Calculated properties

When a nearest-neighbor B(Si)–Sb(Si) pair in diamond cubic elemental silicon (space group Fd-3m) (charge 0, C3v symmetry, local vibrational mode: the highest of 2, 2-fold degenerate) is calculated with HSE06 at r2SCAN's lattice, the ω_harm (64-site cell, 1 k-point) is 655 1/cm. We ran r2SCAN+rVV10 on the band of the scissor of NH2 bonded to Mo and Si (one mode per cell) at the reacting site after the step Mo(CO)6 → Mo(CO)5* + CO on β-Si3N4(0001) (NH2: 6.0 nm⁻², NH: 6.0 nm⁻²) (slab model with a cell area of 1.5 nm²) (remark: such values missed their lab check in r2SCAN+rVV10; the product may have lower forms) and found that its harmonic frequency ω is 1585 1/cm and its ν̃_harm with H replaced by ²H is 1163 1/cm. We ran r2SCAN+rVV10 on the band of the symmetric N-H stretch of NH2 bonded to Hf and N (one mode per cell) at the reacting site after the step O-HfCl3* + N2H4 → O-HfCl2(NHNH2)* + HCl (earlier: HfCl4 binds at O-H and loses Cl as HCl) on α-cristobalite SiO2(101) with a single-silanol density of 4.9 nm⁻² (slab model with a cell area of 1.6 nm²) (remark: such values missed their lab check in r2SCAN+rVV10; the product may have lower forms) and found that its harmonic frequency ω is 3429 1/cm, its anharmonic frequency (Morse estimate) is 3263 1/cm and its ν̃_harm with H replaced by ²H is 2474 1/cm. We ran DFT (PBEsol) on the band of the symmetric Si-C stretch of CH3 bonded to Si (one mode per cell) at the reacting site after the step Si-H* + SiMe3(NMe2) → Si-SiMe3* + HNMe2 on 4H-SiC(0001), with one H on each top Si atom (1.0 nm² cell) (remark: the product may have lower forms) and found that its harmonic frequency ω is 632 1/cm. When a nearest-neighbor C(O)–Ca(Al) pair in corundum (aluminum(III) oxide) (charge +1, C1 symmetry, local vibrational mode: the 2nd highest of 2) is calculated with HSE06 at r2SCAN's lattice (remark: its lab check passed, but had no case like this), the ω_harm (80-site cell, 1 k-point) is 993 1/cm. When the band of the O-H stretch of hydrogen-bonded OH bonded to two Hf (the higher in wavenumber of 2 such; one mode per cell) at the reacting site after the step O-H* + HfCl4 → O-HfCl3* + HCl on hydroxylated monoclinic HfO2(001) slab carrying 7.6 bridging OH groups per square nanometer (slab model with a cell area of 1.1 nm²) is calculated with rev-vdW-DF2 (remark: such values missed their lab check in r2SCAN+rVV10; the product may have lower forms), the harmonic frequency ω is 3363 1/cm. When a nearest-neighbor Ge(Y)–N(O) pair in C-type yttrium sesquioxide (charge +4, C1 symmetry, local vibrational mode: the 4th highest of 4 found about its light atoms) is calculated with DFT (r2SCAN) (remark: its lab check passed, but had no case like this; may lie within the host's longitudinal optical band), the harmonic frequency ω is 641 1/cm and the harmonic vibrational frequency with the defect's ¹⁴N replaced by ¹⁵N is 627 1/cm. When the band of the wag of NH2 bonded to Ga (mixed with the torsion of NH3 bonded to Ga; the 2nd highest in wavenumber of 3 such; 3 modes per cell) on GaN(0001) with Ga on-top site coverages θ(NH2) = 0.75 and θ(NH3) = 0.25 (slab model with a cell area of 1.0 nm²) is calculated with DFT (PBEsol) (remark: the slab has an unscreened polarization field), the ω_harm (intensity-weighted mean) is 652 1/cm. We ran ωB97X-D3(BJ) on gaseous BFI (name: fluoroiodoboron) and found that its harmonic vibrational wavenumber (mode 1 of 3, in increasing order) is 272 1/cm, its harmonic vibrational wavenumber (mode 2 of 3, in increasing order) is 588 1/cm and its harmonic vibrational wavenumber (mode 3 of 3, in increasing order) is 1336 1/cm. When a nearest-neighbor Vac(O)–H(i) pair in hafnium zirconate (HfZrO4) (space group Pc) (polar orthorhombic phase, Hf and Zr in alternate (001) planes, charge +1, at a 3-fold site of O, C1 symmetry, local vibrational mode: the highest of 3) is calculated with DFT (r2SCAN) (remark: the H fills the vacancy; the structure may be metastable in r2SCAN), the harmonic frequency ω is 1294 1/cm and the harmonic vibrational frequency of the deuterated defect (H → D) is 931 1/cm.